Computed values

| compound | space group | functional | result | experimental value |
|---|---|---|---|---|
| rhombohedral BiFeO3 | R3c, no. 161 | DFT-HSE06 | calculated Eg^dir 3.57 eV; D_calc 8.28 g/cm^3; energy relative to the most stable decomposition products 25 meV/atom | density = 8.33 g/cm³ (rhombohedral R3c, powder, X-ray density, XRD Rietveld) |
| AgGa3As2Se2 | P-4m2 | DFT-r2SCAN | formation energy -0.48 eV atom⁻¹ | - |
| N4 Sc3 Ti1 | Pm-3m, no. 221 | DFT-r2SCAN | net magnetization 0.00 μB per atom | - |
| AgZnGaTe3 | C2221 | DFT-r2SCAN | formation energy -0.41 eV atom⁻¹ | - |